Simulation summary

Q: What does r2SCAN ΔSCF on HSE06 geometries give for an O atom (bonded to 4 Al at 1.77 to 2.14 Å; 2.0 Å from the defect's centre; 2.6 Å into the amorphous Al2O3 from the interface at the C face (000-1) of 4H-SiC) at an O vacancy (charge 0; 2.1 Å into the amorphous Al2O3 from the interface at the C face (000-1) of 4H-SiC) in a stack of 4H-SiC(0001)/Al2O3 interface structure (remark: atoms' shifts narrowly missed their lab check; one small model of the interface)?
A: The O 1s core-level shift relative to the same atom in the defect-free structure is 0.73 eV.

Task: estimate the HSE result for the F-F pair (F_O–F_O) in alpha-quartz GeO2 (charge -1, spin 1/2, about C1 symmetry, nucleus: Ge with 3 O at 1.81 to 1.82 Å and 1 Ge at 2.67 Å, 2.67 Å from the atom with the most spin) (remark: this charge is never the stable one).
Answer: ⁷³Ge quadrupolar coupling constant 46.9 MHz, asymmetry parameter of the electric-field-gradient (EFG) tensor 0.25, Voronoi atomic spin population ρ 0.288 electrons, N_s↑ − N_s↓ in the atom's PAW sphere 0.173 electrons and p-orbital spin population in the atom's PAW sphere 0.069 electrons

Q: What does HSE06 on r2SCAN geometries give for an extra Sr atom in hydrogenated amorphous silicon, with 10% H (charge +2, Fermi level at mid-gap, mean over cells' lowest sites) (remark: not checked against measurements; a learned potential made the glass; the glass settled further in some cells)?
A: The solution energy relative to a free Sr atom is -3.08 eV.

Task: estimate the rev-vdW-DF2 result for SiH2Cl2 adsorbed on (100)-oriented CoSi with Co/Si termination after predeposition of 13.7 Si atoms/nm² (1.17 nm² cell) (remark: this method missed its lab check on clean surfaces).
Answer: adsorption energy (negative values indicate binding) -0.41 eV

Task: estimate the rev-vdW-DF2 result for Ru(cyclo[C(CH2CH2)CHCHCHCH])(EtCp) adsorbed on Al/Ru-terminated RuAl(110) (remark: an adsorbate's ring lies on the surface, and has nearly left its metal).
Answer: net QTAIM charge on the adsorbate -1.14 e, work function change upon adsorption at one adsorbate per 1.77 nm² -0.96 eV and largest harmonic frequency of the adsorbed species 3149 cm^-1

Task: estimate the r²SCAN result for the C-Be pair (C_N–Be_Al) in wurtzite AlN in P63mc, #186 (in its lowest form at each charge) (remark: the pair may not be bound; not checked against measurements).
Answer: lowest principal value of the elastic dipole tensor for q = -2, E_F = E_VBM (positive = expansive) -12.1 eV, P_2 (principal elastic dipole components ordered P_1 ≤ P_2 ≤ P_3, positive = expansive), q = -2, E_F = E_VBM 9.1 eV and largest principal elastic dipole component, q = -2, Fermi level referenced to and set at the VBM (positive sign for lattice dilation) 9.4 eV

Task: estimate the ωB97X-D3(BJ) result for the product complex of the gas-phase ligand exchange Ru(acac)3 + BH3 → RuH(acac)2 + BH2OC(CH3)(CHC(CH3)(O)) (doublet; acac: acetylacetonate).
Answer: entropy minus the summed entropies of the isolated reactants, all at 1 bar and 298 K -148.9 J/(mol K), Hirshfeld partial charge summed over the first reactant's atoms 0.23 e and net spin population on the first reactant fragment 1.01

Task: estimate the HSE06 ΔSCF on r2SCAN+rVV10 geometries result for a surface Zn atom (bonded to 3 S, and to Br of the adsorbate; 2.0 Å below the adsorbate-free surface's top heavy atom) beside reacted HBr (split into Br (on Zn) and H (on S)) on zinc-blende ZnS(110) with one H2S per outermost Zn, two thirds intact and one third as SH + H (coverage 0.82 per nm²) (remark: its lab check passed, but had no case like this; the surface is metastable, as it has a lower form; other products may be lower).
Answer: Zn 2p3/2 binding energy shift relative to the substrate peak -0.15 eV